Simulation summary

r2SCAN meta-GGA predicts that Tm3Mn3Ga2Si (P-62m) has a worst-axis ρ$_{0λ}$ of 144 ×10⁻¹⁶ Ω m².
r2SCAN meta-GGA gives cubic double perovskite Ba$_{2}$GdRuO$_{6}$ an EFG V$_{zz}$ (O) of 4.99 ×10²¹ V/m², an oxygen electric field gradient (EFG) asymmetry parameter of 0.00, an O quadrupolar coupling magnitude of 3.09 MHz and a frequency of the uppermost O NQR line of 0.927 MHz.